Formula, Symmetry, Theory, Highest principal refractive index n_max (λ → ∞), WDD single-effective-oscillator energy Eo [eV]
ordered In₀.₂Al₀.₈As, P2₁, "r2SCAN+rVV10 with the gap of HSE06, with independent particles", 2.95, 4.8